With DFT (LDA), we obtain for ordered Zr0.5Ti0.5O2 (P21, #4) (uniaxially strained by -3% along [010]) an E(ε) − E(0) of 8.565 meV atom⁻¹ and a uniaxial stress σ (positive in tension) of -8.531 GPa.
With GFN1-xTB (tight binding), we obtain for CoNiSi4 (P4/mmm) (+1.5% uniaxial strain along [100], other dimensions held) an E(ε) − E(0) of 1.947 meV atom⁻¹ and a uniaxial stress σ (positive in tension) of 2.664 GPa.
Calculations on W3GeSi5 (Cm, #8) (uniaxially strained by +3% along [010]) with DFT-r2SCAN yield an E(ε) − E(0) of 16.24 meV atom⁻¹ and a uniaxial stress σ (positive in tension) of 12.45 GPa.
With MACE-MPA-0 (machine-learned potential), we obtain for NiAs-type NiTe (P63/mmc) (+0.5% biaxial strain in the (0001) plane) an E(ε) − E(0) of 0.491 meV atom⁻¹ and an average of the two in-plane principal stresses (tension taken as positive) of 0.836 GPa.
With PET-MAD-S 1.6 (machine-learned potential), we obtain for Y3Ti3Al2C2 (P4mm) (+1.5% biaxial strain in the (100) plane) an E(ε) − E(0) of 5.727 meV atom⁻¹ and an average of the two in-plane principal stresses (tension taken as positive) of 3.091 GPa.
Calculations on CsCl-type CsBr (Pm-3m) (-1.2% biaxial strain in the (110) plane) with DFT-PBEsol yield an E(ε) − E(0) of 1.220 meV atom⁻¹ and an average of the two in-plane principal stresses (tension taken as positive) of -0.410 GPa.
With MACE-MPA-0+D3(BJ) (machine-learned potential), we obtain for yttrium orthoaluminate (R32, #155) (-3% strain along [0001], no Poisson relaxation) an E(ε) − E(0) of 7.722 meV atom⁻¹ and a uniaxial stress σ (positive in tension) of -7.155 GPa.
Calculations on boron nitride (P63/mmc, #194) ((0001) plane strained biaxially by +0.5%) with DFT (LDA) yield an E(ε) − E(0) of 1.246 meV atom⁻¹ and an average of the two in-plane principal stresses (tension taken as positive) of 5.613 GPa.
With SevenNet-0 (machine-learned potential), we obtain for hexagonal tungsten carbide (under +2.4% shear between [1-100] and [11-20]) an E(ε) − E(0) of 1.981 meV atom⁻¹ and a shearing stress of 2.508 GPa.
Calculations on a 2D sheet of palladium selenite (-1.5% in-plane biaxial strain) with DFT-PBEsol yield an E(ε) − E(0) of 1.155 meV atom⁻¹ and a mean in-plane 2D stress (positive = tensile) of -0.360 N/m.
With DFT-PBEsol, we obtain for Ga2CS (P3m1) (+3.6% biaxial strain in the (10-10) plane, other dimensions held) an E(ε) − E(0) of 24.09 meV atom⁻¹ and an average of the two in-plane principal stresses (tension taken as positive) of 6.104 GPa.
With PET-OMat-S (machine-learned potential), we obtain for GeHf2O6 (C222) (+0.5% biaxial strain in the (100) plane) an E(ε) − E(0) of 0.242 meV atom⁻¹ and an average of the two in-plane principal stresses (tension taken as positive) of 0.367 GPa.
With DFT-PBE, we obtain for NaLiSb2F12 (R-3m, #166) ((10-10) plane strained biaxially by -0.8%) an E(ε) − E(0) of 0.476 meV atom⁻¹ and an average of the two in-plane principal stresses (tension taken as positive) of -0.297 GPa.
With CHGNet 0.3.0+D3(BJ) (machine-learned potential), we obtain for Sc2AlN3 (P-3m1, #164) (uniaxially strained by -0.8% along [0001]) an E(ε) − E(0) of 0.574 meV atom⁻¹ and a uniaxial stress σ (positive in tension) of -2.302 GPa.
Calculations on GaAlSeS (P3m1, #156) ((0001) plane strained biaxially by +2.4%) with PBE+D3(BJ) yield an E(ε) − E(0) of 9.297 meV atom⁻¹ and an average of the two in-plane principal stresses (tension taken as positive) of 2.680 GPa.
Calculations on ZnSiO3 (C2/m) (+3% uniaxial strain along [010], other dimensions held) with DFT-r2SCAN yield an E(ε) − E(0) of 9.286 meV atom⁻¹ and a uniaxial stress σ (positive in tension) of 10.12 GPa.